Calculated properties

Q: What does HSE give for the (100) tetragonal Ga2Ni5Sb surface in #139 (7.5 Å film)?
A: The computed band gap is 0.00 eV.

Q: What does LDA give for tetragonal BaIn2Te4 in #97?
A: The computed band gap is 0.87 eV.

Task: estimate the GGA-PBEsol result for Mg2HfTiP3N in C2/m.
Answer: computed band gap 0.00 eV

Task: estimate the HSE result for monoclinic ordered Ba1.5Sr1.5TaN3 in #6.
Answer: computed band gap 1.58 eV

Q: What does HSE give for trigonal Mg2Pd2Sc in #164?
A: The computed band gap is 0.00 eV.

Q: What does HSE give for the (010) monoclinic CrIrNi surface in #11 (6.2 Å film)?
A: The computed band gap is 0.00 eV.

Q: What does B3PW91 give for monoclinic Br2CdO2Pb2 in #12?
A: The computed band gap is 3.50 eV.

Q: What does HSE give for the (110) cubic IrRhSiZn surface in #216 (4.2 Å film)?
A: The computed band gap is 0.00 eV.

Q: What does GGA-PBEsol give for monoclinic MgPb2Pd4Y in #12?
A: The computed band gap is 0.00 eV.

Task: estimate the HSE result for the (100) surface of RhCu3 in I4/mmm (7.3 Å film).
Answer: computed band gap 0.00 eV

Task: estimate the HSE result for SrCa2Zn5Ga4 in C2.
Answer: computed band gap 0.00 eV

Task: estimate the LDA (VWN) result for a (001)-oriented slab of CeClTe (about 8 Å thick).
Answer: computed band gap 0.00 eV

Q: What does HSE give for monoclinic ordered Sr0.5Ca0.5HfSb2 in #10?
A: The computed band gap is 0.00 eV.

Q: What does HISS give for the (10-11) surface of BaCa2P2 in P-3m1 (10.8 Å film)?
A: The computed band gap is 2.36 eV.

Q: What does GGA-PBEsol give for orthorhombic Ag6Au2Rh in #71?
A: The computed band gap is 0.00 eV.

Task: estimate the GGA-PBEsol result for the (100) orthorhombic ordered Hg0.8Zn0.2Se0.4Te0.6 surface in #44 (4.4 Å film).
Answer: computed band gap 0.97 eV

Task: estimate the r²SCAN result for monoclinic Mo2Pt5Rh2 in #12.
Answer: computed band gap 0.00 eV

Task: estimate the HSE result for monoclinic ordered K1.5Rb0.5NaIrBr6 in #8.
Answer: computed band gap 3.18 eV

Task: estimate the TM result for the (100) surface of PdGeBi in C2/m (17.5 Å film).
Answer: computed band gap 0.00 eV

Q: What does HSE give for a (100)-oriented slab of La4Pt4Sr (about 10 Å thick (on the ordered crystal's own axes), with Y for the outermost La)?
A: The computed band gap is 0.00 eV.

Q: What does optB88-vdW give for monoclinic HgIr2La2Rh in #12?
A: The computed band gap is 0.00 eV.

Task: estimate the vdW-DF2 result for HfZr3Co4Zn4 in Cm.
Answer: computed band gap 0.00 eV

Task: estimate the MS-B86bl result for the (110) tetragonal AgAl2Ti surface in #99 (8.4 Å film).
Answer: computed band gap 0.00 eV

Q: What does r²SCAN+rVV10 give for the (0001) hexagonal C3CoN3Sr3 surface in #176 (5.3 Å film)?
A: The computed band gap is 0.59 eV.